| Crystal | System | Theory | Remark | Average bond length for the stretching mode [Å] |
|---|---|---|---|---|
| amorphous SiO2 surface model (OH coverage = 4.1 nm⁻²) | band of the symmetric C-H stretch of CH3 bonded to N (2 modes per cell) at the reacting site before the step O-H* + (O)2Hf(C5H5)(NMe2)* → (O)3Hf(C5H5)* + HNMe2 (earlier: HfCp(NMe2)3 binds at O-H and loses NMe2 as HNMe2, then the grafted group loses NMe2 as HNMe2 to another O-H), 1.5 nm² cell | rev-vdW-DF2 | one small patch, and a learned potential made the glass | 1.109 |